Computed values

| Formula | Symmetry | expt. | Theory | Result |
|---|---|---|---|---|
| NiCuAl3 | P3m1 | - | SevenNet-l3i5 (machine-learned potential) | G_H 47.58 GPa; Young's modulus E in the Hill approximation 126.8 GPa; stiffness matrix element C11 191.5 GPa; stiffness matrix element C12 101.0 GPa; stiffness matrix element C13 80.18 GPa; stiffness matrix element C33 232.3 GPa |
| intermetallic NiHg2CdPb2 | R-3m | - | MACE-MPA-0 (machine-learned potential) | G_H 9.25 GPa; Young's modulus E in the Hill approximation 25.93 GPa; stiffness matrix element C11 57.28 GPa; stiffness matrix element C12 38.70 GPa; stiffness matrix element C13 39.15 GPa; stiffness matrix element C33 47.09 GPa |
| CdHg3Se2Te2 | Cmm2 | - | PBE | G_H 12.95 GPa; Young's modulus E in the Hill approximation 34.88 GPa; Poisson's ratio (Voigt–Reuss–Hill average) 0.347; polycrystalline longitudinal elastic wave velocity v_l 2.815 km/s; speed of sound (shear waves, polycrystal) 1.363 km/s; Θ_D (elastic) 141.4 K |
| Hf6SnSiO16 | C2/m | - | SevenNet-0 (machine-learned potential) | G_H 92.92 GPa; Young's modulus E in the Hill approximation 242.2 GPa; highest Gamma-point phonon wavenumber of the calculated cell 785.0 1/cm; E_mix (ref. Hf3SiO8 and Hf3SnO8, both C2/m) 19.45 meV per atom; Poisson's ratio (Voigt–Reuss–Hill average) 0.303; polycrystalline longitudinal elastic wave velocity v_l 6.250 km/s |
| Sn2GeN4 | P2_1/m | - | PET-MAD-S 1.6+D3(BJ) (machine-learned potential) | G_H 40.62 GPa; Young's modulus E in the Hill approximation 111.1 GPa; highest Gamma-point phonon wavenumber of the calculated cell 850.6 1/cm; E_mix (ref. Ge3N4 and Sn3N4, both P63/m) 37.31 meV per atom; Poisson's ratio (Voigt–Reuss–Hill average) 0.367; Vickers hardness H_V from an empirical formula 6.133 GPa |
| intermetallic CoNi4Al5 | P4/mmm | - | MEAM (force field) | G_H 78.26 GPa; Young's modulus E in the Hill approximation 201.5 GPa; stiffness matrix element C11 232.4 GPa; stiffness matrix element C12 81.01 GPa; stiffness matrix element C13 149.8 GPa; stiffness matrix element C33 208.7 GPa |
| Bi2TaSbO8 | Immm | - | MACE-MPA-0 (machine-learned potential) | G_H 59.82 GPa; Young's modulus E in the Hill approximation 158.3 GPa; highest Gamma-point phonon wavenumber of the calculated cell 719.9 1/cm; Poisson's ratio (Voigt–Reuss–Hill average) 0.323; polycrystalline longitudinal elastic wave velocity v_l 5.349 km/s; speed of sound (shear waves, polycrystal) 2.734 km/s |
| Sc5AlN6 (scandium aluminum nitride) | C2/m | - | PBE | G_H 148.1 GPa; Young's modulus E in the Hill approximation 357.4 GPa; Poisson's ratio (Voigt–Reuss–Hill average) 0.206 |
| Mg4SnGeSi2N8 | P1 | - | SevenNet-0 (machine-learned potential) | G_H 77.27 GPa; Young's modulus E in the Hill approximation 197.7 GPa; highest Gamma-point phonon wavenumber of the calculated cell 838.2 1/cm; E_mix (ref. Mg2GeSiN4 and Mg2SnSiN4, both P21) 4.456 meV per atom; Poisson's ratio (Voigt–Reuss–Hill average) 0.280; polycrystalline longitudinal elastic wave velocity v_l 7.985 km/s |
| sphalerite-type cadmium telluride | - | shear modulus = 14.2 GPa, Young's modulus = 37 GPa (zincblende), C11 = 55.7 GPa (zincblende, 77 K), C12 = 36.5 GPa (single crystal, 293 K, ultrasonic), C44 = 19.5 GPa, Poisson's ratio = 0.41 (zincblende) | PET-MAD-S 1.6+D3(BJ) (machine-learned potential) | G_H 10.67 GPa; Young's modulus E in the Hill approximation 29.38 GPa; stiffness matrix element C11 47.40 GPa; stiffness matrix element C12 36.00 GPa; stiffness matrix element C44 16.22 GPa; Poisson's ratio (Voigt–Reuss–Hill average) 0.377 |
| Bi7Si (bismuth silicide) | Pm-3m | - | PET-OMat-S (machine-learned potential) | G_H 14.22 GPa; Young's modulus E in the Hill approximation 38.48 GPa; stiffness matrix element C11 126.5 GPa; stiffness matrix element C12 2.25 GPa; stiffness matrix element C44 1.61 GPa; highest Gamma-point phonon wavenumber of the calculated cell 74.75 1/cm |
| intermetallic MnFe6 | C2/m | - | MACE-MPA-0 (machine-learned potential) | G_H 66.28 GPa; Young's modulus E in the Hill approximation 151.7 GPa; Poisson's ratio (Voigt–Reuss–Hill average) 0.144; polycrystalline longitudinal elastic wave velocity v_l 4.310 km/s; speed of sound (shear waves, polycrystal) 2.779 km/s; Θ_D (elastic) 411.1 K |